HSE06 run on Ga₃ZnY₂(11-20) in #156, film 8.7 angstroms in thickness finished: work function Φ = 4.06 eV
r2SCAN+rVV10 run on SnMnTl₂Cl₆(11-20) in #148, film 11.1 angstroms in thickness (remark: not the ground state; doubtful: the result may have an error that comes from the set-up or the analysis) finished: maximum local spin moment = 4.503 Bohr magnetons
HSE06 run on cubic SrTiO3 in Pm-3m, Si substituting for Ti, 1 in 8 (remark: doubtful: it includes the strain energy of another functional's geometry) finished: ΔE_sub = 2.17 eV
PBEsol run on AlCuTe₂ in #122, molybdenum dopant on a copper site (Mo_Cu), 1-in-8 replacement (remark: doubtful: a missing or small moment may come from starting with too little spin, or none) finished: total spin magnetic moment of the cell = 1.002 Bohr magnetons, maximum local spin moment = 0.500 Bohr magnetons
MACE-MPA-0 (machine-learned potential) run on RhNi₅MnTa in #47 finished: E_f = -0.27 eV/atom
r2SCAN run on RuAl6 in Cmcm, Fe substituting for Ru, 1 in 4 finished: ΔE_sub = 1.56 eV
rev-vdW-DF2 run on Au₂PdMg₄, (0001) film, thickness ≈ 15 Å, indices referred to the ordered cell, Cd substituted for the outermost Mg finished: DOS near E_F (about ±0.2 eV) = 0.322 states/eV per atom
HSE06 run on Ga₂AuPt in #164 finished: DOS near E_F (about ±0.4 eV) = 0.307 states/eV per atom
HSE06 run on Pb2SSe in Cmmm, Sn substituting for Pb (next to 2 S and 4 Se), 12.5% Sn finished: length of lattice vector b = 12.11 Å, lattice constant c = 8.561 Å, ⟨d_NN⟩ (dopant site, 6-fold coordination) = 3.002 Å, change in average atomic volume = -0.384 %
r2SCAN+D3(BJ) run on CsGaSe2 in C2/c, neutral Cs vacancy, 32-atom cell (remark: doubtful) finished: total spin magnetic moment of the cell = 0.467 Bohr magnetons, maximum local spin moment = 0.032 Bohr magnetons
PET-OMat-S (machine-learned potential) run on Al₂Ga₂BAs₅ in #160 finished: E_f = -0.20 eV/atom
PBEsol run on Ba2CdAsBi in Cmc21 finished: E_f = -0.88 eV/atom
GW (G0W0@r2SCAN) run on TaCoGe in F-43m, Ir substituting for Co, 1 in 8 finished: computed widest DOS gap near the Fermi level E_F = 1.290 eV, computed electronic gap between occupied and empty levels = 1.290 eV
PBEsol run on InGaSSe in Pmn21, (110) surface, 11.8 Å film (remark: doubtful: the cells may differ in a second way, such as a distortion that only some of them made, so their differences needn't come from the stated change) finished: ionization potential (IP) = 5.44 eV
LDA run on PtSi(101) in #140, film 8.0 angstroms in thickness (remark: doubtful: it includes the strain energy of another functional's geometry) finished: specific surface energy = 1.68 J m-2
HSE06 run on Zn₂CdRb₂S₄ in #12 finished: E_f = -1.03 eV/atom